Computed values

As<sub>2</sub>O<sub>2</sub>Se (space group #139) / N12 / average DOS within approximately ±0.2 eV of the Fermi level: 0.056 states/eV per atom
PbZr<sub>3</sub>Ba<sub>4</sub>O<sub>12</sub> (space group #229), +1.6% uniaxial strain along [111] / SevenNet-l3i5 (machine-learned potential) (remark: without LO-TO splitting) / ω<sub>max</sub>(Γ): 726 1/cm